Calculated properties

Formula, Space group, Theory, Cell volume per atom [A^3/atom]
Cs3Ag2SrBr9, P-3m1, r²SCAN+rVV10, 34.1
KBi(SO4)2, R32, r2SCAN, 14.5
Ca2CdUS6, R3, r²SCAN+rVV10, 24.4
CsLi2Ca2Br7, I4/mmm, r²SCAN+rVV10, 29.9
LaPdBeN, P4/nmm, r2SCAN, 15.2
GaNb2Te4, P21/c, r²SCAN+rVV10, 26.4
NaInThBr6, P-31c, r²SCAN+rVV10, 36.2
C24H23NO5S, P1, r²SCAN+rVV10, 9.7